DFT results

formula  space group  case  theory  theoretical smallest valence-to-conduction band gap at the same k-point [eV]
rhombohedral Rb$_{2}$K$_{2}$ZnBi$_{2}$ intermetallic  R$\bar{3}$m  fixed Cs$_{2}$K$_{2}$ZnBi$_{2}$ cell  PBE0  1.635
francium hafnium zirconium telluride (Fr₈HfZrTe₈)  Amm2  -  r²SCAN  2.471